As8Ca3Ni2Pd2Sr [Cm, no. 8] by r2SCAN -> mean distance from Sr to its 15 nearest neighbours 3.302 Å, mean distance from Ca to its 15 nearest neighbours 3.316 Å
Sr3CaPd2Ni2As8 [Cm] by r2SCAN -> mean distance from Sr to its 15 nearest neighbours 3.345 Å, mean distance from Ca to its 15 nearest neighbours 3.362 Å